Simulation summary

Task: estimate the GGA-PBE result for LaTiO3 in Pm-3m (on the lattice of LaCoO3).
Answer: average nearest-neighbor distance ⟨d_NN⟩ 2.076 Å and ⟨d⟩ from the Ti site to its 6 NNs 1.917 Å

Q: What does GGA-PBEsol give for Bi2 Cd1 Ti1 in R3m, rhombohedral (on the lattice of CdTiSb2)?
A: The average nearest-neighbor distance ⟨d_NN⟩ is 2.797 Å and the first-shell ⟨d⟩ at the Bi site is 3.010 Å.

Q: What does GGA-PBE give for Na1 Se2 Y1 in R3̄m, rhombohedral (on the lattice of NaYS2)?
A: The average nearest-neighbor distance ⟨d_NN⟩ is 2.827 Å and the ⟨d⟩ from the Se site to its 6 NNs is 2.842 Å.

Q: What does GGA-PBEsol give for Al3 In1 N4 in P3m1, trigonal (-3.6% uniaxial strain along [0001], other dimensions held)?
A: The average nearest-neighbor distance ⟨d_NN⟩ is 1.886 Å, the min. Al–1NN distance is 1.847 Å and the distance from aluminum to the furthest atom in its first coordination sphere is 1.920 Å.

Task: estimate the PBE+D3(BJ) result for Mo2 Se8 V1 W1 in P6̄m2, hexagonal (+1.5% biaxial strain in the (0001) plane, other dimensions held).
Answer: average nearest-neighbor distance ⟨d_NN⟩ 2.528 Å, min. Mo–1NN distance 2.537 Å and distance from molybdenum to the furthest atom in its first coordination sphere 2.538 Å

Task: estimate the rev-vdW-DF2 result for Fe2 I1 P1 in P3m1, trigonal (on the lattice of Mn2PI).
Answer: average nearest-neighbor distance ⟨d_NN⟩ 2.388 Å and first-shell ⟨d⟩ at the Fe site 2.389 Å

Q: What does GGA-PBE give for yttrium orthoscandate (YScO₃) in P6₃/mmc, hexagonal (+3% biaxial strain in the (0001) plane, other dimensions held)?
A: The average nearest-neighbor distance ⟨d_NN⟩ is 2.151 Å, the min. Y–1NN distance is 2.356 Å and the distance from yttrium to the furthest atom in its first coordination sphere is 2.356 Å.

Task: estimate the GGA-PBE result for AuGaTe2 in P4/nmm (+3% biaxial strain in the (001) plane, other dimensions held).
Answer: average nearest-neighbor distance ⟨d_NN⟩ 2.893 Å, min. Ga–1NN distance 2.900 Å and distance from gallium to the furthest atom in its first coordination sphere 3.013 Å

Q: What does GGA-PBEsol give for Mg1 Ni1 O8 Ti4 in F4̄3m, cubic (on the lattice of MgNiCr4O8)?
A: The average nearest-neighbor distance ⟨d_NN⟩ is 1.936 Å and the ⟨d⟩ from the Ti site to its 6 NNs is 1.999 Å.

Q: What does DFT-LDA give for As1 Ga2 Sb1 in P4̄m2, tetragonal (+2.25% shear strain between [100] and [001])?
A: The average nearest-neighbor distance ⟨d_NN⟩ is 2.511 Å, the min. As–1NN distance is 2.461 Å and the distance from arsenic to the furthest atom in its first coordination sphere is 2.486 Å.

Task: estimate the GGA-PBEsol result for BCT-zinc monoxide (+3% biaxial strain in the (001) plane, other dimensions held).
Answer: average nearest-neighbor distance ⟨d_NN⟩ 1.980 Å, min. Zn–1NN distance 1.980 Å and distance from zinc to the furthest atom in its first coordination sphere 2.046 Å

Q: What does GGA-PBEsol give for Hf1 O6 Sr2 Ti1 in Amm2, orthorhombic (-4.5% uniaxial strain along [010], other dimensions held)?
A: The average nearest-neighbor distance ⟨d_NN⟩ is 2.066 Å, the min. Sr–1NN distance is 2.672 Å and the distance from strontium to the furthest atom in its first coordination sphere is 3.043 Å.